Task: estimate the DFT-HSE06 result for In_Si–Sn_Si in diamond cubic Si (Fd-3m, cubic) (charge 0, spin 1/2, about C3v symmetry, nucleus: Si with 4 Si at 2.35 to 2.36 Å, 5.86 Å from the atom with the most spin, mean of 3 alike) (remark: the isotropic part lacks core polarization).
Answer: principal ²⁹Si hyperfine value (smallest in size) -4.26 MHz, principal ²⁹Si hyperfine value (middle in size) -4.58 MHz and principal ²⁹Si hyperfine value (largest in size) -10.7 MHz